Calculations on tetragonal Bi1 N1 Y2 in No. 129 (biaxially strained by -1% in the (110) plane) with PET-OMAD-S (machine-learned potential) yield an energy relative to the unstrained cell of 2.763 meV/atom and a mean in-plane stress, positive in tension of -1.988 GPa. Calculations on trigonal Ag2 Mg1 Sr1 Zn2 in No. 164 with r²SCAN yield a density of states within about 0.2 eV of the Fermi level of 0.399 states/eV per atom, a Drude plasma energy (mean over directions) of 6.043 eV, a Drude plasma energy (in the basal plane) of 6.849 eV, a Drude plasma energy (along c) of 3.965 eV, a resistivity times mean free path, ρλ (mean over directions) of 12.30 10⁻¹⁶ Ω m² and a resistivity times mean free path, ρλ (in the basal plane) of 9.875 10⁻¹⁶ Ω m².